When Cl₂Zr (space group P6₃/mmc) is calculated with r2SCAN+rVV10, the B0 is 39 GPa.
We ran HSE06 on BaGe₃Hf₂O₁₂Pb (space group P2₁2₁2₁) and found that its calculated band gap is 5.79 eV.
When HgP₂ (space group Pna2₁) (temperature: 600, bands: hse06, carriers: holes, doping: 19) is calculated with strained cells' stresses (r2SCAN), the AMSET input longitudinal modulus is 107 GPa.
When the Ag₃S₂Se₂Ta (010) surface (space group Pmn2₁) is calculated with r2SCAN+rVV10, the E_surf is 0.22 J m-2.